When dissolved Mg in MoN (space group Pnma) (rich limits set by the pure elements or spontaneous vacancies, ignoring other compounds) is calculated with r2SCAN (remark: not checked against measurements; the perfect host can distort, which makes this less sure; this route is in doubt), the equilibrium interstitial diffusion activation energy Q in the Mo-rich limit, measured from its lowest-energy site is 9.71 eV and the equilibrium interstitial diffusion activation energy Q in the N-rich limit, measured from its lowest-energy site is 10.74 eV. When dissolved Cd in W2C (space group P-31m) (rich limits set by the pure elements or spontaneous vacancies, ignoring other compounds) is calculated with optB86b-vdW on r2SCAN geometries (remark: not checked against measurements), the equilibrium interstitial diffusion activation energy Q in the W-rich limit, measured from its lowest-energy site is 5.53 eV and the equilibrium interstitial diffusion activation energy Q in the C-rich limit, measured from its lowest-energy site is 5.61 eV.